crystal, symmetry, case, method, remark, result, experimental value
ZrS2, P4_2/nmc, -, DFT-PBE, doubtful, mean electronic relative permittivity 13.84, "ZrS2 (CdI2 type, P-3m1): electronic permittivity = 9.23 (in the basal plane, 298 K, infrared reflectance)"
Mg3Zn5S4Se4, Pm, -1.5% [010] uniaxial strain, DFT-PBEsol, -, longest distance from Se to its first shell of neighbours 2.552 Å; mean transverse strain 0.465 %, -